Simulation summary

crystal & symmetry & system & theory & remark & k$_{L}$ (300 K, defect conc. 1e17 cm⁻³) [W/mK] & k$_{L}$ (300 K, defect conc. 1e18 cm⁻³) [W/mK] & phonon thermal conductivity at 300 K and a defect density of 1 × 10¹⁹ cm⁻³ [W/mK] & lattice contribution to the thermal conductivity at 300 K with 1 × 10²⁰ defects per cm³ [W/mK] & phonon heat conductivity for 1 × 10²¹ defects per cubic centimeter at 300 K [W/mK] \\
\hline
indium gallium zinc oxide (ZnInGaO$_{4}$) & R3m & Na replacing In, ordered model, neutral, averaged over directions & r2SCAN + T-matrix and Boltzmann transport & this method missed its lab check; the real, disordered material conducts heat much less well & 24.0 & 23.8 & 22.4 & 16.0 & 7.34 \\